| crystal | space group | system | method | remark | result | measured |
|---|---|---|---|---|---|---|
| the gas-phase dissociative ionization e⁻ + CBrI → CBr⁺ + I + 2 e⁻ | - | - | PBE0-D3(BJ)//ωB97X-D3(BJ) | - | thermodynamic threshold energy at 0 K 11.01 eV | - |
| the gas-phase reaction Pt(C2H4)(CO)3 → Pt(C2H4)(CO)2 + CO | - | - | CCSD(T)//PBE0-D3(BJ) | not checked against measurements | bond dissociation energy at 298 K (as an enthalpy) 2.0 kJ mol⁻¹ | - |
| Heusler SnCuRh2 | - | - | r2SCAN | - | unit-cell parameter a 6.1543 Å | a = 6.146 Å (Heusler) |
| SiClF3 on Si-terminated h-MoSi2(10-11) | - | - | detailed balance with unit sticking on optB88-vdW//rev-vdW-DF2 | the same calculation in rev-vdW-DF2 missed its lab check on binding energies | log10 of the thermal desorption rate constant k_des in s⁻¹ at 200 °C 12.3; log10 of the thermal desorption rate constant k_des in s⁻¹ at 300 °C 12.8; log10 of the thermal desorption rate constant k_des in s⁻¹ at 400 °C 13.1 | - |
| bare W(110) | - | Hf atom (bonded to 3 N and 5 C) of intact adsorbed HfCp(NMe2)3, coverage 0.88 per nm² | PBEsol ΔSCF on r²SCAN+rVV10 geometries | its lab check passed, but had no case like this; its calibration, in a metal, may not carry over; less sure for a transition metal in a compound | Hf 4f7/2 binding energy (referenced to the Fermi level, calibrated to one measured line) 15.49 eV | - |
| hexagonal AlTi2C | P63/mmc | boron diffusing interstitially, at the highest saddle for diffusion within the (001) plane, B next to 3 Al and 2 Ti, host Al displaced off the lattice sites | r2SCAN | - | closest B-Al contact 2.10 Å; closest B-Ti contact 2.40 Å; B–vacancy distance (vacancy on the nearest ideal Al site) 0.91 Å; B jump distance 3.06 Å | - |
| gallium arsenide | - | point defect Si_i | DD-RSH-CAM | a lower state may be missing; the guest may have taken a host atom's site; spin-orbit coupling matters here, and is left out; this method missed its lab check | charge-state transition level (0/+2) referenced to the VBM 1.04 eV; charge-state transition level (0/+2) under the CBM 0.53 eV | - |
| isolated neutral Cs–Re atom pair | - | lowest-lying state found, central collision (b = 0), energy in the centre-of-mass frame | scalar-relativistic ωB97M-V | not checked against measurements | distance of closest approach r0 at E = 300 eV 1.019 Å; distance of closest approach r0 at E = 1000 eV 0.762 Å; distance of closest approach r0 at E = 3000 eV 0.561 Å | - |
| monoclinic HfO2 | P21/c | interstitial Ti, net spin 1 μB at charge +1 and 0 μB at charge 0 | DD-r²SCAN | the spin is unsure; the host also self-traps holes; such values missed their lab check | Eem for hole capture at q = 0 (vertical, if radiative) 4.65 eV; vertical optical ionization energy, hole to the valence band, initial charge state +1 6.37 eV | - |
| amorphous SiO2 with 4.1 Si-CH3 per nm² | - | O atom (in a molecule with no bond to the surface; bonded to C; accepting an H bond from O) of intact adsorbed hexafluoroacetylacetone (enol), coverage 0.69 per nm² | PBEsol ΔSCF on r²SCAN+rVV10 geometries | its lab check passed, but had no case like this; one small patch, and a learned potential made the glass; at best metastable, as a reacted form is lower | O 1s BE (vs. E_vac of the adsorbate-free surface, one-point calibration to experiment) 537.39 eV; O 1s core-level shift with respect to the substrate line 0.08 eV | - |
| Si3H8* → SiH3SiH2* + SiH3* on Ru/Si-terminated RuSi(110) with the CsCl structure | - | - | harmonic transition-state theory on optB88-vdW//rev-vdW-DF2 | the same calculation in rev-vdW-DF2 missed its lab check on barriers; an adsorbate has partly split; the barrier may be too low, as DFT didn't follow the whole path; it probably has a faster way to split | log₁₀ of the forward rate constant kf (s⁻¹) at 200 °C 2.6; log₁₀ of the forward rate constant kf (s⁻¹) at 300 °C 4.6; log₁₀ of the forward rate constant kf (s⁻¹) at 400 °C 5.9 | - |
| beta-silicon nitride | - | C_N-C_Si, charge -3, C1 symmetry, local vibrational mode: the highest of 2 found about its light atoms, mainly a stretch of C-C | RPBE at r²SCAN's lattice | further local modes may be missing | harmonic vibrational frequency 1452 cm-1 | - |
| polar orthorhombic (Pca21) HfO2 with Y on 6.25% of the cation sites and Nb on 6.25% of the cation sites | - | stress-free, one quasi-random Hf28Y2Nb2O64 cell, uniform polarization reversal with oxygen crossing the cation planes, through Pbcm | PBEsol | the same calculation in r2SCAN+rVV10 missed its lab check; real films switch at far lower fields | homogeneous-switching coercive field from the path's steepest slope, forward 18.2 MV/cm; intrinsic coercive field from max. dE/dP along the path, backward switching 18.0 MV/cm | - |
| bare TiN(100) | - | Si atom (bonded to 4 Cl, and to N of the surface) of intact adsorbed SiCl4, coverage 0.86 per nm² | r²SCAN ΔSCF on r²SCAN+rVV10 geometries | not checked against measurements; at best metastable, as a reacted form is lower | Si 2p3/2 chemical shift from silicon bonded to 4 Cl in the free SiCl4 molecule, vacuum-referenced by adding the adsorbate-free surface's work function -5.52 eV; Si 2p3/2 BE shift due to initial-state effects, relative to Si with bonds to 4 Cl in SiCl4 vapor, with the adsorbate-free surface's WF added -1.50 eV; screening contribution ΔE_scr to the Si 2p3/2 XPS shift from Si with 4 Cl nearest neighbours in SiCl4 vapour, after adding the surface's pre-adsorption work function -4.02 eV | - |
| hexagonal tungsten carbide | P-6m2 | glide on (01-11) with slip vector 1/3[2-1-10] | RPBE on r²SCAN geometries | not checked against measurements | unstable stacking fault energy γ_usf with in-plane relaxation also allowed 2603 mJ/m² | - |
| InGaZnO4 | P2/m | Ag on Ga's site, with its cations ordered, in its lowest form at each charge | HSE06 | not checked against measurements | minimum principal component of the elastic dipole tensor for q = 0 (positive = expansive) 3.9 eV; second-largest principal component of the elastic dipole tensor for charge state 0 (positive if the defect expands the lattice) 9.8 eV; P1 in the 0 charge state (elastic dipole principal values ordered P1 ≥ P2 ≥ P3, positive for dilatation of the crystal) 11.2 eV | - |
| cubic scandium trialuminide | Pm-3m | point defect Mo_Sc, element-rich limits at μi = μi(pure element) or where a vacancy formation energy reaches zero, other compounds neglected | RPBE on r²SCAN geometries | not checked against measurements | defect formation energy of dissolved Mo, Al-rich chemical potentials, bulk Mo reference -0.20 eV; defect formation energy of dissolved Mo, Sc-rich chemical potentials, bulk Mo reference 1.54 eV | - |
| a shorted capacitor of tetragonal (P4mm) PbZr0.5Ti0.5O3 (001) between Al(001) electrodes | - | 17 cation planes thick, ending in PbO, ordered alloy, fcc Al strained to fit the film, abrupt single-domain model | PBEsol on r²SCAN+rVV10 geometries | the same calculation in r2SCAN+rVV10 missed its lab check; an electrode reconstructed; includes any change in the interface's bonding | ΔφBn on switching P from pointing toward the electrode to pointing away from it 0.63 eV | - |
| Mo (110), bare | - | reaction Mo-[C3H7Si]* + MoO2Cl2 → Mo-MoOCl2(O[C3H7Si])* at a full inhibitor layer of trichloro(propyl)silane (bound by Si(nPr)Cl3 → SiC3H7* + 3 Cl*; 2.0 per nm²), surface cell area 1.54 nm² | r²SCAN+rVV10 | not checked against measurements; from a constrained structure, not a true saddle; the top may be a constrained point on the way into the layer | ETS relative to the separated reactants -0.51 eV | - |
| CH2OH(a) → HCHO(a) + H(a) on the Al-terminated (001) face of θ-CuAl2 | - | - | RPBE//rev-vdW-DF2 | - | forward activation barrier from the adsorbed reactant 0.57 eV | - |
| orthorhombic nickel monosilicide | Pnma | suspended (100)-oriented film, 0.77 nm in thickness,, 12-atomic-layer slab, both surfaces Si-terminated, unrelaxed spacing of 0.87 Å to the subsurface Ni layer, ordered H adlayer (5.4 atoms/nm²) on the top surface, T = 300 K, transport along [001] | RPBE on rescaled r²SCAN geometries | not checked against measurements | ballistic conductance normalised to width 4.50 G₀/nm; area-specific ballistic conductance G_bal/A 0.447 ×10¹⁵ S/m²; conductance per unit cross section relative to bulk in the ballistic limit 0.913; ratio of electrical conductivity to that of the bulk for a common constant relaxation time 0.339; ballistic conductance normalized to the clean-film value in the same crystallographic direction 1.17 | - |
| gaseous SiEt(NMe2) | - | name: (dimethylamido)(ethyl)silicon | B2GP-PLYP-D3(BJ)//ωB97X-D3(BJ) | not checked against measurements | vertical ionisation energy (VIE) 7.75 eV; adiabatic ionization energy (AIE) 7.34 eV | - |
| adsorbed silicon atom on the Si-terminated surface of (110)-oriented B20 RhSi | - | ideal surface with the energetically preferred termination | r2SCAN | not checked against measurements | jump attempt frequency along [001] in Vineyard's harmonic transition state theory 26 THz; imaginary frequency at the top of the migration barrier along [001], given as a positive number 3.2 THz | - |
| amorphous In-Ga-Zn oxide (In:Ga:Zn = 1:3:2) | - | Ga atom (bonded to 5 O; to 4 O without the defect; 3.90 Å from the defect) at an O vacancy holding one H (charge +1; as H on metal; the missing O was bonded to 3 Ga; nearest metals Ga at 1.7 Å, Ga at 2.0 Å, Ga at 2.2 Å, Ga at 3.5 Å and Ga at 3.5 Å) | r2SCAN | such values missed their lab check; a learned potential made the glass; the sign means little, as η is near 1 | C_Q (e²qQ/h) of ⁷¹Ga 24.9 MHz; quadrupolar asymmetry parameter ηQ 0.91 | - |
| reaction NH3* → NH2* + H* on Ru(0001) precovered with 2.0 tmm per nm² | - | 1.02 nm² cell, tmm: trimethylenemethane | harmonic transition-state theory on rev-vdW-DF2 | this method missed its lab check on clean surfaces' barriers | log₁₀ of the forward rate constant kf (s⁻¹) at 200 °C 2.6; log₁₀ of the forward rate constant kf (s⁻¹) at 300 °C 4.4; log₁₀ of the forward rate constant kf (s⁻¹) at 400 °C 5.6; log₁₀(k_−1/s⁻¹), reverse step, per site with θ = 1 for each reacting adsorbate, T = 300 °C 0.6 | - |
| ZrO2 | Pca21 | Ru on Zr's site | G0W0 from r²SCAN + r²SCAN relaxation energies | less sure for a partly filled d or f shell; the host's gap may be too narrow; not converged with the cell's size; not checked against measurements | charge-state transition level (-2/-1) referenced to the VBM 3.91 eV; charge-state transition level (-4/-2) referenced to the VBM 4.65 eV | - |
| gas-phase reaction Al(nPr)Cl2 → AlHCl2 + propene | - | - | CCSD(T)//PBE0-D3(BJ) | not checked against measurements | reaction enthalpy ΔHr at T = 298 K 116.1 kJ mol⁻¹ | - |
| a-In–Ga–Zn–O with cation ratio In:Ga:Zn = 1:3:6 | - | In atom (neighbours O at 2.11, 2.12, 2.15 and 2.21 Å; nearest metal Ga at 3.24 Å; 2.31 Å from the defect) with the most spin in its sphere at an O vacancy (charge +1; the missing O was bonded to 3 In and 1 Zn; nearest metals In at 2.3 Å, Zn at 2.5 Å, In at 2.5 Å, In at 2.6 Å and In at 3.0 Å) | HSE06 on r²SCAN geometries | not checked against measurements; a learned potential made the glass; it may ionize in a larger cell; this method's Ga and In couplings were 30 to 70% too small in two measured radicals; the isotropic part lacks core polarization; this form is never the stable one in HSE06 | isotropic hyperfine constant A_iso of ¹¹⁵In 3359 MHz; weakest principal hyperfine coupling to the indium-115 nucleus 3313 MHz; principal value of A(¹¹⁵In) with the second-largest magnitude 3318 MHz; strongest principal hyperfine coupling to the indium-115 nucleus 3446 MHz | - |
| cubic iridium | Fm-3m | Ga solute substituting for Ir at the edge dislocation with Burgers vector 1/2⟨110⟩, 1/2⟨110⟩(111) slip system, dislocation line along ⟨112⟩, one defect every 9.4 Å along the dislocation | PBEsol | the same calculation in r2SCAN missed its lab check in other metals | Eb to the dislocation, positive if attractive 0.67 eV | - |
| rutile TiO2/ZrO2 (001) superlattice | - | 5 and 1 cation planes in turn, stress-free, space group Cmcm | DD-PBE0 on r²SCAN+rVV10 geometries | not checked against measurements; the rutile cell can't hold a distortion that may lower it | calculated band gap 3.30 eV | - |
| additional Cl atom in a-Ru50Ta50 | - | mean over cells, at the highest saddle of the easiest endless path | r2SCAN | a learned potential made the glass | distance from Cl to the nearest host atom 2.29 Å; coordination number of Cl 6 | - |
| otherwise pristine Si(001)-2×1 surface except for one P atom located just underneath the site | - | reaction Cl* + H* → HCl(g) (recombinative desorption) at the two atoms of one dimer (Si-Cl and Si-H), 2.36 nm² supercell | rev-vdW-DF2//r²SCAN+rVV10 | not checked against measurements | E_rxn to fully separated products 2.66 eV | - |